{"formula": "BiAsO3", "sg": "#14", "xc": "HSE", "cell volume per atom [Å^3/atom]": 16.3}
{"formula": "Sm3IrIn5", "sg": "#189", "xc": "GGA-PBEsol", "remark": "4f moments left out", "net magnetic moment μ [Bohr magnetons per atom]": 0.00}